Crystal  Symmetry  Theory  Remark  Result
Hf3Ni2PdAl3  P-62m, no. 189  r²SCAN  -  hafnium 5d occupation number per atom 3.1; occupied Hf 5d band center relative to the Fermi level -2.54 eV; nickel 3d occupation number per atom 8.8; occupied Ni 3d band center relative to the Fermi level -2.44 eV; palladium 4d occupation number per atom 9.2; occupied Pd 4d band center relative to the Fermi level -4.57 eV
ZrAgInGa  Pmmm, no. 47  r²SCAN  metallic, and in good metals electrons carry most of the heat  ratio of bulk modulus to shear modulus 1.97; vl 4.58 km s⁻¹; S-wave velocity VS 2.52 km s⁻¹; mean sound velocity vm 2.81 km s⁻¹; Debye temp. 313 K; minimum lattice contribution to the thermal conductivity 0.75 W/(m K)
NiCu5Zn2  Pbam, no. 55  r²SCAN  -  formation enthalpy -0.09 eV per atom
Ca8Zn3CoSi8O28  P-4, no. 81  r2SCAN+U  -  valence band edge splitting ΔEv between spin channels 0.84 eV; onset of opposite-spin states above the bottom of the conduction band 0.02 eV